Simulation summary

- Sc3Cu2Zn (P4/mmm, tetragonal), Hg_Zn defect, substituted fraction x = 1/4: DFT-r2SCAN substitution energy -0.17 eV